Simulation summary

formula  space group  case  functional  longitudinal elastic constant cl (input to AMSET) [GPa]
ScRhTe  F-43m, no. 216  -  strained cells' stresses (r2SCAN)  190
hexagonal YGaO3  P63cm, no. 185  -  strained cells' stresses (r2SCAN)  281
BiGaS3  P21/m, no. 11  -  strained cells' stresses (r2SCAN+rVV10)  41
Cu2GaAlSe2S2  C2, no. 5  -  strained cells' stresses (r2SCAN)  125
NaInS2  R-3m, no. 166  -  strained cells' stresses (r2SCAN)  97
MgZn4Te5  I-4  temperature: 600, bands: hse06, carriers: electrons, doping: 19  strained cells' stresses (r2SCAN+rVV10)  78
TaRuSb  F-43m, no. 216  -  strained cells' stresses (r2SCAN)  296
Hg3BeTe4  P-43m, no. 215  -  strained cells' stresses (r2SCAN+rVV10)  70
HfTeSe4  P2/m, no. 10  -  strained cells' stresses (r2SCAN+rVV10)  60
AgAlSeS  Cc  -  strained cells' stresses (r2SCAN+rVV10)  87
K2ThS3  C2/m, no. 12  -  strained cells' stresses (r2SCAN+rVV10)  67
NaZn2InTe4  I-42m, no. 121  -  strained cells' stresses (r2SCAN)  52